* rhombohedral BaCu2Al (space group No. 166): r2SCAN heat of formation -0.22 eV per atom